compound & space group & case & functional & remark & isotropic ²⁷Al hyperfine coupling a [MHz] & axial ²⁷Al hyperfine coupling b (A∥ = a + 2b) [MHz] \\
\hline
AlN & - & C–Mg complex (CN–MgAl), charge +1, spin 1/2, about C1 symmetry, nucleus: Al with 4 N at 1.87 to 1.99 Å, 3.0 Å from the atom with the most spin & hybrid DFT (HSE06) & this charge is never the stable one; the isotropic part lacks core polarization & 24.7 & 2.63 \\
α-Al$_{2}$O$_{3}$ & R$\bar{3}$c & Re replacing Al (ReAl), charge +1, spin 3/2, about C3 symmetry, nucleus: Al with 6 O at 1.84 to 1.99 Å, 3.56 Å from the atom with the most spin, mean of 3 alike & r²SCAN on HSE06 geometries & the isotropic part lacks core polarization & 4.90 & 0.76 \\